First-principles data

reactant complex of the gas-phase abstraction Cu(acac)2 + H → Cu(CH3C(O)CHC(CH2)O)(acac) + H2, triplet; acac: acetylacetonate | ωB97X-D3(BJ) | entropy at 298 K and 1 bar relative to the separated reactants: -48.2 J/(mol K) | total Hirshfeld charge on the first reactant's atoms: 0.00 e | net spin population on the first reactant's atoms: 1.02
the reactant complex of the gas-phase abstraction Ni(EtCp)2 + H → Ni(cyclo[C(CH2CH2)CHCHCHCH])(EtCp) + H2, doublet | ωB97X-D3(BJ) | entropy at 298 K and 1 bar relative to the separated reactants: -117.7 J/(mol K) | Ni-H distance (additional bond between the two reactants): 1.43 Å | Ni-H Mayer bond order (additional bond between the two reactants): 0.88 | total Hirshfeld charge on the first reactant's atoms: 0.03 e | net spin population on the first reactant's atoms: 1.04
an intermediate of the gas-phase ligand exchange Ir(acac)(cod) + AlH3 → IrH(cod) + AlH2(acac), singlet, with both the old and the new bonds; acac: acetylacetonate, cod: 1,5-cyclooctadiene | ωB97X-D3(BJ) | entropy at 298 K and 1 bar relative to the separated reactants: -138.5 J/(mol K) | Ir-Al distance (additional bond between the two reactants): 2.40 Å | Ir-Al Mayer bond order (additional bond between the two reactants): 0.64 | Ir-H distance (additional bond between the two reactants): 1.72 Å | Ir-H Mayer bond order (additional bond between the two reactants): 0.50 | total Hirshfeld charge on the first reactant's atoms: -0.12 e
intermediate of the gas-phase ligand exchange Ni(tmeda)Cl2 + AlH(CH3)2 → NiH(tmeda)Cl + Al(CH3)2Cl, triplet, with both the old and the new bonds; tmeda: tetramethylethylenediamine | ωB97X-D3(BJ) | entropy at 298 K and 1 bar relative to the separated reactants: -185.9 J/(mol K) | Ni-Al distance (additional bond between the two reactants): 2.75 Å | Ni-Al Mayer bond order (additional bond between the two reactants): 0.19 | total Hirshfeld charge on the first reactant's atoms: 0.16 e | net spin population on the first reactant's atoms: 1.93